SnScLi [No. 129]
functional: r2SCAN
magnetization M: 0.00 μ_B/atom

SrH2Cl4 [Fdd2]
functional: r2SCAN+rVV10
magnetization M: 0.00 μ_B/atom

CuCr2O4 [I41/amd]
functional: r2SCANh
calculated minimum vertical gap between the valence and conduction bands: 1.56 eV
mass density: 5.50 g/cm3
formation energy ΔE_cp relative to the most competing phases: 7 meV/atom
experiment: density 5.4 g/cm³ (tetragonal spinel)

TiHf2N2 [No. 12]
functional: r2SCAN+DMFT at 600 K, paramagnetic
DMFT mass renormalization: 1.07
Sommerfeld parameter γ per f.u. in dynamical mean-field theory (DMFT): 4.4 mJ/(mol K²)
DMFT local moment μ_loc (instantaneous): 1.475 Bohr magnetons
long-lived local magnetic moment (DMFT): 0.06 Bohr magnetons
DMFT gap in the paramagnetic phase: 0.0 eV